Within GGA-PBE, ordered Hf0.25Ti0.75Si (Pmmm, orthorhombic) (remark: doubtful: it includes the strain energy of another functional's geometry) is found to have a formation energy of -0.50 eV/atom.
Within r²SCAN, Co1 Mo1 Nb1 (Ima2, orthorhombic) is found to have a formation energy of 0.00 eV/atom.
Measurements on O2 V1 (monoclinic, P21/c) find a formation enthalpy of -713.8 kJ/mol (298 K). Within GGA-PBE, O2 V1 (I4/m, tetragonal) (ferromagnetic order) is found to have a formation energy of -2.33 eV/atom.
Within GGA-PBE, NbMo4 (R-3m) is found to have a formation energy of 0.33 eV/atom.
Cd2 Mg5 O7 (C2/m, monoclinic) was studied in r²SCAN, where its formation energy equals -2.40 eV/atom.
Mn5S4Se (Cm) was studied in GGA-PBEsol, where its formation energy equals -0.32 eV/atom.
Within PBE+D3(BJ), AsSb3Se2Te4 (Pm) is found to have a formation energy of -0.12 eV/atom.
Fe2 La1 O6 Y1 (P4/mmm, tetragonal) was studied in GGA-PBE, where its formation energy equals -2.26 eV/atom.
Within SevenNet-0 (machine-learned potential), O7 Sb2 Ti2 (Fd-3m, cubic) is found to have a formation energy of -2.15 eV/atom.
Within MACE-MPA-0 (machine-learned potential), HfCu (Pm-3m) is found to have a formation energy of -0.10 eV/atom.
As1 Ni1 O6 Sr2 (Fm-3m, cubic) was studied in PBE+U, where its formation energy equals -2.23 eV/atom.
Within GGA-PBEsol, Mn1 N1 P1 V1 (Cc, monoclinic) (remark: doubtful) is found to have a formation energy of -0.61 eV/atom.
Al1 B2 P3 (Cmcm, orthorhombic) was studied in MACE-MPA-0 (machine-learned potential) (remark: doubtful: it includes the strain energy of another functional's geometry), where its formation energy equals 0.10 eV/atom.
Within BLYP, Fe1 Pd1 (P-6m2, hexagonal) is found to have a formation energy of 0.02 eV/atom.
Within GGA-PBEsol, KLiNb2O6 (R3) (remark: doubtful: it includes the strain energy of another functional's geometry) is found to have a formation energy of -2.57 eV/atom.
Mo1 Te4 V1 (P-6m2, hexagonal) was studied in GGA-PBE (remark: doubtful: it includes the strain energy of another functional's geometry), where its formation energy equals -0.30 eV/atom.
In experiments on K2PtBr6 (Fm-3m), the formation enthalpy is -1040 kJ/mol (single crystal, 298 K). Within PET-OMat-S (machine-learned potential), vacancy-ordered double perovskite K2PtBr6 is found to have a formation energy of -1.14 eV/atom.
Th3In5 (Cmcm) was studied in PET-OMat-S (machine-learned potential), where its formation energy equals -0.36 eV/atom.
Within revTPSS, Al5 Mo1 Ti2 (Pmm2, orthorhombic) (remark: doubtful: it includes the strain energy of another functional's geometry) is found to have a formation energy of -0.33 eV/atom.
Within GGA-PBEsol, Hf1 N6 Nb5 (Cmmm, orthorhombic) (remark: doubtful: it includes the strain energy of another functional's geometry) is found to have a formation energy of -1.31 eV/atom.
ordered Cs0.5Rb1.5Se3 (Cm, monoclinic) was studied in LAK (remark: doubtful: it includes the strain energy of another functional's geometry), where its formation energy equals -0.95 eV/atom.
Within GGA-PBEsol, Nb1 Si8 W3 (Cmmm, orthorhombic) is found to have a formation energy of -0.48 eV/atom.
A sheet of Zr2S2SeTe was studied in RPBE (remark: doubtful: it includes the strain energy of another functional's geometry), where its formation energy equals -1.19 eV/atom.
Within r²SCAN, Al2 O6 Sr1 Ti1 (R32, rhombohedral) is found to have a formation energy of -3.12 eV/atom.
Within r²SCAN, Ga1 In2 P1 Sb2 (I-4m2, tetragonal) is found to have a formation energy of -0.25 eV/atom.
Co1 Li1 N2 Sr2 (P42/mnm, tetragonal) (ferromagnetic order) was studied in GGA-PBE, where its formation energy equals -0.54 eV/atom.
Ag3 I1 S1 (R3, rhombohedral) was studied in r²SCAN, where its formation energy equals -0.22 eV/atom.
Co2 Pd1 Si6 (P-3m1, trigonal) was studied in GGA-PBEsol (remark: doubtful: it includes the strain energy of another functional's geometry), where its formation energy equals -0.47 eV/atom.
Within optB88-vdW, Se1 Te1 (C2, monoclinic) (remark: doubtful: it includes the strain energy of another functional's geometry) is found to have a formation energy of 0.00 eV/atom.
Within GGA-PBEsol, Co6 Ge4 Hf1 Si2 (P-6m2, hexagonal) is found to have a formation energy of -0.50 eV/atom.
Experimentally, VN (face centred cubic, Fm-3m) has a formation enthalpy of -218 kJ/mol. WC-type VN was studied in rSCAN, where its formation energy equals -1.39 eV/atom.
H4 Li1 Na1 Pd1 (I-4m2, tetragonal) was studied in PET-OMAD-S (machine-learned potential), where its formation energy equals -0.28 eV/atom.